First-principles data

| crystal | space group | method | formation energy [eV/atom] | lab value |
|---|---|---|---|---|
| α-Al2O3 | R-3c | PBE | -3.0 | formation enthalpy -1675.7 kJ/mol (rhombohedral, 298 K) |